{"compound": "rh-In₂O₃", "system": "Si substituting for In, 12.5% Si", "method": "PBE", "calculated largest gap near EF [eV]": 0.536, "calculated HOMO-LUMO gap [eV]": 0.000, "experimental value": "undoped In2O3 (corundum type, R-3c): band gap = 3.0 eV (approximate)"}